Calculations on a neutral Ti vacancy in TiTaAlC (P63mc) (32-atom cell) with PBE yield an average DOS within approximately ±0.4 eV of the Fermi level of 0.376 states/eV per atom.